DFT results

Calculations on a self-trapped hole center in the peroxide configuration (q = +2) in a-InGaZnO₄ (quench rate 3 K ps⁻¹) (on atoms within a few Å of an O site at the top of the valence band, originally bonded to Ga at 1.86 Å, Zn at 2.01 Å, Ga at 2.08 Å, Zn at 2.16 Å) with r2SCAN meta-GGA (remark: a learned potential made the glass; not checked against measurements, and a related check on crystals missed; one site in one model; includes a lasting rearrangement of the glass; the holes would rather be in the valence band) yield a transition level below conduction band (+2/0) of 1.51 eV and a transition level above valence band (+2/0) of -0.07 eV.